| compound | symmetry | system | theory | remark | result |
|---|---|---|---|---|---|
| CoTi3Zr3S2 | P-62m | - | PBEsol+DMFT | - | largest lasting moment of a d shell in the paramagnet 0.150 μB; largest instantaneous moment of a d shell 1.617 μB; mass enhancement of the quasiparticles 1.138 |
| Pd7Cu | Fm-3m | Fe substituting for Cu, 1 in 4 | optB86b-vdW | - | spin polarisation near the Fermi level -10.26 %; largest spin moment on one atom 3.318 μB |
| hexagonal titanium diboride | - | substitutional Cl impurity at the B site (ClB), 1 out of 16 | r2SCAN meta-GGA | - | density of states within about 0.4 eV of the Fermi level 0.339 states/eV per atom |
| AlGa2Zr6 | - | thin (10-10)-oriented layer, around 13 Å in thickness, indices relative to the ordered structure's axes, outermost Ga exchanged for Si | HSE06 hybrid DFT | - | density of states within about 0.2 eV of the Fermi level 0.934 states/eV per atom |
| Co7Ir | Fm-3m | neutral antisite Ir on the Co sublattice (IrCo) (next to 12 Co), supercell size: 32 atoms | HISS | doubtful | net spin moment of the cell 60.85 μB |
| CaPt2GeSi | P4/nmm | - | PET-OMAD-S (machine-learned potential) | - | elastic constant C11 161.9 GPa; elastic constant C12 81.54 GPa; elastic constant C13 118.4 GPa; elastic constant C33 175.6 GPa; elastic constant C44 40.26 GPa |
| AuRuTa | I4mm | - | MACE-MPA-0 (machine-learned potential) | - | lowest optical phonon at the zone centre (negative if imaginary) 96.56 cm⁻¹ |
| AgLi3Sr4Te4F4 | I-42m | - | PET-MAD-S 1.6 (machine-learned potential) | - | shear modulus (Hill average) 24.94 GPa; Young's modulus (Hill average) 63.14 GPa; highest zone-centre vibration of the computed cell 365.7 cm⁻¹; energy of mixing from SrLiTeF and SrAgTeF in the P4/nmm structure 0.726 meV/atom; Poisson's ratio (Hill average) 0.266; longitudinal speed of sound in a polycrystal 3.970 km/s |
| ScFe4Si2 | P42/mnm | neutral Si vacancy, 28-atom cell, from the pure elements | r2SCAN meta-GGA | doubtful: it includes the strain energy of another functional's geometry | defect formation energy 2.17 eV |
| (001)-oriented AgMgF4 surface | P2_1/c | 10.8 Å slab | DFT-LDA | - | work function 7.26 eV |
| CuAgAsO4 | I-4 | - | DFT (PBEsol) | - | volume 13.2 Å³ per atom |
| Tl2BaS2 | R-3m | substitutional In impurity at the Tl site (InTl), 1 out of 14 | B1WC | - | computed widest gap near the Fermi level 2.196 eV; computed gap between filled and empty levels 2.196 eV |